Computed values

Q: What does AM05 give for Zn16Ga2Se3S6Te9 (No. 1) (dopants on nearby sites)?
A: The computed widest gap in the density of states around E_F is 0.559 eV and the computed energy separation between the highest filled and lowest empty states is 0.559 eV.